Computed values

r2SCAN+rVV10 run on monoclinic C13H13NO2S (space group P21, no. 4) finished: quadrupole coupling size (S) = 26.3 MHz, highest NQR line (S) = 13.6 MHz
r²SCAN run on CuMnGaS4 (space group P4122) finished: quadrupole coupling size (Mn) = 3.72 MHz, highest NQR line (Mn) = 1.06 MHz, field gradient Vzz (Ga) = -0.64 ×10²¹ V/m², field gradient's asymmetry (Ga) = 0.82, quadrupole coupling size (Ga) = 2.63 MHz, highest NQR line (Ga) = 1.45 MHz
r²SCAN run on tetragonal scandium iridium gallium boride Sc2Ir5GaB2 (space group P4/mbm, no. 127) finished: quadrupole coupling size (Ga) = 19.8 MHz, highest NQR line (Ga) = 9.90 MHz, field gradient Vzz (B) = 0.31 ×10²¹ V/m², field gradient's asymmetry (B) = 0.99, quadrupole coupling size (B) = 0.308 MHz, highest NQR line (B) = 0.177 MHz
r²SCAN run on BaGaB4O8(OH)·H2O (space group P-1) finished: quadrupole coupling size (Ga) = 9.12 MHz, highest NQR line (Ga) = 4.68 MHz